First-principles data

SiH$_2$CH$_3$ adsorption on the Ru/Si-terminated CsCl-type RuSi(110) surface bearing 7.2 Cl per nm², 0.97 nm² cell | rev-vdW-DF2 (remark: the surface itself rearranges) | d(Si_ads–Ru_surf), shortest 2.48 Å | shortest Si_ads–Si_surf distance 2.86 Å | d(H_ads–Ru_surf), shortest 1.68 Å | length of the C–H bond in the adsorbed state 1.10 Å | length of the C–Si bond in the adsorbed state 1.86 Å | max. Si-H bond length (adsorbate) 1.78 Å
monoclinic ordered In$_{0.125}$Al$_{0.875}$N (#8), vanadium atom occupying an In lattice site, an ordered alloy, with chemical potentials relative to the elements of -2.51 eV for V and 0 eV for In | r2SCAN with HSE06 band edges (remark: not checked against measurements) | defect formation energy ΔH$_D$,q (q = +2, E$_F$ = E$_V$) -3.54 eV | defect formation energy ΔH$_D$,q (q = +1, E$_F$ = E$_V$) -1.80 eV | defect formation energy ΔH$_D$,q (q = 0, E$_F$ = E$_V$) 0.80 eV | defect formation energy ΔH$_D$,q (q = -1, E$_F$ = E$_V$) 5.60 eV | defect formation enthalpy with the Fermi energy at midgap 0.47 eV
Ir in place of one Si atom 3.1 Å below the Ni-terminated δ-Ni2Si(100) surface, axes b < a < c | BEEF-vdW on rescaled rev-vdW-DF2 geometries (remark: the same calculation in rev-vdW-DF2 missed its lab check on pure metals; the clean slab may be magnetic; a whole plane shifted sideways, so it may depend on the slab's size) | ΔE$_{sub}$ (Ir from Ir(s), Si to Si(s)) 2.49 eV
V_O defect in amorphous In-Sn oxide, In/Sn = 5/1, mean over sites | HSE06 + transition-state theory with r2SCAN prefactors (remark: a learned potential made the glass; not checked against measurements) | log₁₀ Γ$_v$ (Γ$_v$ in s⁻¹), minimum-barrier vacancy hop, charge +2, T = 100 °C 3.3 | log₁₀ Γ$_v$ (Γ$_v$ in s⁻¹), minimum-barrier vacancy hop, charge +2, T = 250 °C 6.0 | log₁₀ Γ$_v$ (Γ$_v$ in s⁻¹), minimum-barrier vacancy hop, charge +2, T = 400 °C 7.5
initially bare amorphous HfO$_2$, then with 5.0 HCl per nm² added, recoil ejection of HfCl3 from the surface, kick along the outward normal to the group HfCl3 as a whole with ligands that it shared with its neighbours, which has 3 Hf-O and 2 Cl-Hf bonds to the surface and whose Hf lies 2.27 Å below the highest atom, 1.19 nm² cell at 0 K, one trajectory after a recoil of 11.77 eV, the departing fragment being the kicked atoms with any ligands that hung on them, less any that have broken away | r2SCAN molecular dynamics (remark: may be off, as the trajectory didn't conserve energy well; a learned potential made the glass) | M$_{frag}$ (atomic spheres) at 19.3 fs 0.00 Bohr magnetons | M$_{frag}$ (atomic spheres) at 40.3 fs 0.00 Bohr magnetons | M$_{frag}$ (atomic spheres) at 66.97 fs 0.00 Bohr magnetons | M$_{frag}$ (atomic spheres) at 98.47 fs 0.00 Bohr magnetons | M$_{frag}$ (atomic spheres) at 137.47 fs 0.00 Bohr magnetons | M$_{frag}$ (atomic spheres) at 183.97 fs 0.00 Bohr magnetons
amorphous multicomponent oxide with In, Ga and Zn cations in a mole ratio of 3:2:1, O atom (bonded to 2 In and 2 Ga at 1.87 to 2.59 Å), defect-free, quenched sample 6 | LAK on r2SCAN geometries (remark: such values missed their lab check; a learned potential made the glass) | ¹⁷O quadrupole coupling C_Q (eQV_zz/h) 3.17 MHz
intermediate of the gas-phase abstraction Ta(CH3)3Cl2 + SiCl3 → Ta(CH3)3Cl + SiCl4, doublet, with both the old and the new bonds, off the path | r2SCAN-D4//ωB97X-D3(BJ) (remark: not checked against measurements; strong spin-orbit coupling is left out) | 298 K enthalpy referenced to the isolated reactants -8.1 kJ/mol
CH$_2$CHCCH(ads) on Rh(100) | optB88-vdW//rev-vdW-DF2 (remark: the same calculation in rev-vdW-DF2 missed its lab check) | adsorption energy E$_{ads}$ (negative = bound) -3.92 eV | reaction energy of formation from gaseous CH$_4$ and gaseous H$_2$ 2.87 eV
Si$_{0.5}$Ge$_{0.5}$(100), with OH on each dimer's Si and H on its Ge, on alternate sides of the row, band of the rock of CH3 bonded to Si (the highest in wavenumber of 3 such; 3 modes per cell) at the reacting site after the step O-H* + SiMe3(NMe2) → O-SiMe3* + HNMe2, 1.2 nm² cell | r2SCAN+rVV10 (remark: one random arrangement of the alloy; the product may have lower forms) | ω$_{harm}$ (intensity-weighted mean) 867 cm-1 | ω$_{harm}$ (D in place of H) 744 cm-1
dissociation of adsorbed AlH(CH$_3$)$_2$ into adsorbed AlH(CH$_3$) and CH$_3$ on the Al-terminated (001) surface of θ-CuAl$_2$ carrying 2.2 1-dimethylamino-2-propoxide (dmap) ligands per nm², 1.83 nm² cell, dmap: 1-dimethylamino-2-propoxide | harmonic transition-state theory on rev-vdW-DF2 (remark: this method missed its lab check on clean surfaces' barriers; the layer rearranges into a higher form than its reference, and a lower one may exist; the surface itself rearranges) | base-10 logarithm of the forward reaction rate constant in s⁻¹ at 200 °C 4.8 | base-10 logarithm of the forward reaction rate constant in s⁻¹ at 300 °C 6.3 | base-10 logarithm of the forward reaction rate constant in s⁻¹ at 400 °C 7.3
CuAu-I Ga$_{0.5}$Al$_{0.5}$As, Sr$_{\mathrm{Al}}$ center, an ordered alloy | hybrid DFT (HSE06) (remark: a further charge may be stable; not checked against measurements) | highest stable charge q 0.00 e | lowest charge state that is stable -1 e
amorphous In-Ga-Zn oxide (In:Ga:Zn = 2:1:1), O atom (bonded to 1 In, 1 Ga and 1 Zn at 1.83 to 2.19 Å), defect-free, quenched sample 8 | r2SCAN with semicore states (remark: such values missed their lab check; a learned potential made the glass; the sign means little, as η is near 1) | ¹⁷O quadrupole coupling C_Q (eQV_zz/h) 3.46 MHz
β-trisilicon tetranitride, O$_{\mathrm{i}}$–O$_{\mathrm{i}}$ complex, net spin 0 μB at charge 0 and 1 μB at charge -1, in a metastable form at charge 0 | DD-r2SCAN (remark: such values missed their lab check) | E$_{em}$^vert (e⁻ capture, initial q = 0) 3.57 eV | Franck-Condon photoionization energy for electron release from charge -1 6.09 eV | E$_{em}$^vert (h⁺ capture, initial q = -1) 0.86 eV | vertical hole photoionization energy of the defect in charge state 0 3.38 eV
Al at a Si site of the coincidence interface joining the (110) face of tetragonal MoSi$_2$ to the (0001) face of β-Si$_3$N$_4$, substituting on the most open Si site, one solute atom per 0.53 nm², matched at 3:1 surface cells, rotated by 29.9°, Si3N4 strained by 3.1% and 2.8% | DFT (r2SCAN) (remark: not checked against measurements; an idealized interface, with no sites tried inside the Si3N4) | ΔE$_{seg}$ from a substitutional site in bulk MoSi$_2$ (negative = attractive) 0.35 eV
clean Si(001)-(2×1) surface, ε$_{xx}$ = ε$_{yy}$ = +1.5%, neutral Ga atom on Si's site, 2.44 nm² cell | r2SCAN+rVV10 (remark: this method missed its lab check; a bare dimer is flat rather than buckled in some state; may include the trapping of the dopant's carrier; on this stretched face a flat dimer may be lower) | segregation energy from the ninth to the sixth atomic layer, negative if favourable -0.12 eV
Si–N bond scission by aqueous HF/HCl in the SiN_x model cluster Si(NH$_2$)(OH)$_2$-N(SiH$_3$)$_2$, 3 further explicit waters, etchant at 1 mol/L, its parts already together, associative path | LC-ωPBE-D3(BJ)/SMD//B3LYP-D4 (remark: this method missed its lab check; probably overstates the barrier, as another protonated group would leave first; ωB97M-V's Si-N barriers are far below those from measured etch rates) | largest free energy barrier at 25 °C measured from the reactants or any preceding minimum 20.6 kJ/mol | per-bond log10 TST rate (rate in s⁻¹) for 1 M preassociated etchant at T = 25 °C 9.2
noncrystalline SiO$_2$ with a mixed termination of Me3SiO (2.1 per nm²) and OH (2.1 per nm²), etch step (*O)3Si(OSi(CH3)3) + H2O(g) → (*O)2Si(OH)(OSi(CH3)3) + *OH (H2O breaking the Si-O back bond), at the Si that starts bonded to O at 1.59, O at 1.61, O at 1.65 and O at 1.65 Å, whose 1.65 Å bond breaks, 1.45 nm² cell | HSE06-D3(BJ)//r2SCAN+rVV10 with a CCSD(T) cluster correction (remark: not checked against measurements; one patch of a glass that a learned potential made; one site of one small amorphous model) | energy change on adsorption of the intact reactant (negative if bound) -0.31 eV | energy of the product state with respect to the non-interacting reactants -0.99 eV
hexagonal gallium mononitride, Mn$_{\mathrm{Ga}}$–Li$_{\mathrm{i}}$ complex, charge +1, spin 2, about C1 symmetry, nucleus: Ga with 4 N at 1.88 to 2.00 Å and 1 Li at 2.33 Å, 3.39 Å from the atom with the most spin | PBEsol on HSE06 geometries (remark: the isotropic part lacks core polarization) | ⁶⁹Ga isotropic hyperfine coupling 29.5 MHz | dipolar hyperfine coupling T(⁶⁹Ga) (A∥ = A$_{iso}$ + 2T) 1.71 MHz
cubic rhodium aluminide (#221), Pd$_{\mathrm{Al}}$ center | DFT (r2SCAN) (remark: not checked against measurements; may not be converged with the cell's size) | dissolution energy of Pd with elemental bulk Pd and Al as reference states 2.04 eV
rutile SnO2 (P42/mnm), Ca on Sn's site, net spin 1 μB at charge -1 and 0 μB at charge -2 | HISS + one-dimensional multiphonon theory with HSE06 coupling (remark: from an extrapolated curve; near or past the s-wave limit, so it only shows fast capture; such values missed their lab check badly, and real capture can be far faster) | direct non-radiative multiphonon capture cross-section for holes at room temperature, defect initially in charge state -2 6.5e-13 cm²
ZB gallium monoarsenide, Pd$_{\mathrm{Ga}}$ center, net spin 3 μB at charge 0 and 2 μB at charge -1 | HISS (remark: the spin is unsure; this method missed its lab check) | (0/-) CTL above the VBM 0.64 eV | (0/-) CTL below the CBM 1.08 eV
atomic Si adsorbed on Si-terminated NiSi2(111) precovered with 15.6 Si per nm², 1.15 nm² cell | optB88-vdW//rev-vdW-DF2 (remark: the same calculation in rev-vdW-DF2 missed its lab check on clean surfaces; the surface itself rearranges) | reaction energy of formation from gaseous SiH$_4$ and gaseous H$_2$ 0.64 eV | shift in adsorption energy vs. the clean surface (positive if weaker) 0.72 eV
amorphous multicomponent oxide with In, Ga and Zn cations in a mole ratio of 5:1:3, O atom (neighbours Zn at 1.92 Å (which has 4 O), In at 2.06 Å (5 O), In at 2.18 Å (5 O), In at 2.59 Å (4 O); 3.6 Å from the defect) at an O vacancy (charge 0; the missing O was bonded to 2 In, 1 Ga and 1 Zn; nearest metals In at 1.7 Å, In at 1.9 Å, Zn at 2.6 Å, Ga at 3.2 Å and Ga at 3.3 Å) | DFT (r2SCAN) (remark: not checked against measurements; a learned potential made the glass; with the core hole its sign may differ) | initial-state O 1s core-level binding energy shift relative to the O average in the defect-free film -0.24 eV | initial-state chemical shift of the O 1s XPS binding energy from the same atom's defect-free value -0.50 eV
a-Ga-Zn-O (cation ratio Ga:Zn = 5:1), Ga atom (bonded to 5 O at 1.85 to 2.20 Å), defect-free, quenched sample 4 | r2SCAN with semicore states (remark: such values missed their lab check; a learned potential made the glass) | ⁷¹Ga quadrupolar coupling constant C_Q 21.4 MHz
4H-carborundum (#186), Rh$_{\mathrm{C}}$ center, 4H polytype, quasi-cubic (k) C site, charge -1, Rh relaxed off the site | HSE06 (partly with r2SCAN force constants) + T-matrix (remark: not checked against measurements; the defect's scattering is probably a little low; a charged defect's resonance can depend on the cell's size; from a small supercell, whose images affect the defect strongly) | first (lowest) phonon-scattering resonance frequency, from phase shifts, whether sharp or broad 4.5 THz
Ge(111), with one H on each top Ge atom, etch step (*Ge)3Ge(CH3) + HCl(g) → (*Ge)2GeCl(CH3) + *GeH (HCl breaking the Ge-Ge back bond), 1.25 nm² cell | r2SCAN+rVV10 | ZPE correction to the activation energy from the adsorbed state -0.04 eV | ZPVE correction to the saddle-point energy relative to isolated reactants -0.02 eV | ΔZPE_ads (before reaction) 0.02 eV | difference in zero-point vibrational energy between the product and the separated reactants 0.07 eV
a-In-Zn-O (cation ratio In:Zn = 1:1), Zn atom (bonded to 5 O; 3.93 Å from the defect) at interstitial H (charge -1; as H on metal; nearest metals Zn at 1.6 Å, In at 2.0 Å, Zn at 2.4 Å, Zn at 2.7 Å and Zn at 3.1 Å) | DFT (r2SCAN) (remark: not checked against measurements; a learned potential made the glass; usually not the lowest form at this charge; includes a lasting rearrangement of the glass; without the cell's charged background, about 0.2 eV higher per unit of positive charge; with the core hole its sign may differ) | initial-state Zn 1s core-level binding energy shift relative to the Zn average in the defect-free film -0.22 eV | initial-state chemical shift of the Zn 1s XPS binding energy from the same atom's defect-free value 0.14 eV
oxygen vacancy (V_O) close to the interface between amorphous La$_2$O$_3$ and amorphous SiO$_2$, 4.6 Å into the amorphous SiO2 from interface 2, at a site bonded to 2 Si | HISS (remark: one site in one model; the defect moves or rebonds away from this site; not converged with the cell's size; an unsure charge correction; the same calculation in HSE06 missed its lab check) | (+2/0) charge transition level above the VBM of amorphous La$_2$O$_3$ 4.12 eV
oxygen vacancy (V_O) close to the interface between amorphous ZrO$_2$ and amorphous Al$_2$O$_3$, 1.9 Å into the amorphous Al2O3 from interface 1, total charge +2, reaction: H in the O vacancy + H on a nearby anion → the vacancy + H2 | r2SCAN + harmonic transition-state theory (remark: one path at one site in one model; an end point may not be fully relaxed; the reactants have a lower arrangement; only H's modes are counted, with one too many at the saddle; no tunnelling; not checked against measurements) | hydrogen/deuterium rate ratio of the forward reaction at 125 °C 1.5 | hydrogen/deuterium rate ratio of the forward reaction at 400 °C 1.2
amorphous Ga2O3, Ga atom (bonded to 4 O; 3.20 Å from the defect) at an O vacancy holding one H (charge +1; as H on metal; the missing O was bonded to 3 Ga; nearest metals Ga at 1.9 Å, Ga at 2.2 Å, Ga at 2.2 Å, Ga at 3.2 Å and Ga at 3.4 Å) | LAK on r2SCAN geometries (remark: such values missed their lab check; a learned potential made the glass) | ⁷¹Ga quadrupolar coupling constant C_Q -16.8 MHz
tetragonal elemental tin (#141), white-tin-type structure, in tension along [100], other stresses relaxed | DFT (r2SCAN) | lowest normal-mode frequency of a small supercell at tensile strain ε = 4.4% (centre-of-mass translations omitted, negative for an unstable mode) 0.94 THz
reaction SiH3Cl* → SiH2Cl* + H* on Si-terminated CoSi2(111) precovered with 2.7 Me-amd per nm², 1.49 nm² cell, Me-amd: N,N'-dimethylacetamidinate | r2SCAN+rVV10//rev-vdW-DF2 (remark: the same calculation in rev-vdW-DF2 missed its lab check on clean surfaces' barriers; the layer has a lower arrangement that the search missed; DFT didn't follow the whole path) | activation barrier relative to the adsorbed reactant 0.41 eV